Calculated properties

amorphous SiO2 with an OH coverage of 4.1 nm⁻², etch step (*O)3Si(OH) + HF(g) + H2O(g) → (*O)2SiF(OH) + *OH + H2O(g) (HF breaking the Si-O back bond, with H2O as the proton's relay), one Si at the site coordinated before the step to O at 1.60, 1.63, 1.64 and 1.64 Å, 1.45 nm² simulation cell / r2SCAN+rVV10 (remark: this method missed its lab check on barriers; a higher saddle may lie on the way; one patch of a glass that a learned potential made; one site of one small amorphous model; the surface is metastable, as it has a lower form) / activation barrier (from the adsorbed state) 1.05 eV / transition-state energy (relative to the separated reactants) -0.40 eV / reverse barrier (from the adsorbed products) 0.33 eV